Computed values

formula  symmetry  system  method  work function [eV]
Ta5Ge3(001) surface  I4/mcm  -  r2SCAN  3.91
Sc6Pt5Ag(121) surface  Immm  -  r2SCAN  3.49
DyPt2Ge2(103) surface  I4/mmm  -  r2SCAN  4.29
tetragonal V2O(PO4)  -  (001) face  r2SCAN  3.73